At the r2SCAN+rVV10 level, trigonal Zr₂TiTaS₈ (P-3m1) shows an atomic volume of 21.0 Å3/atom.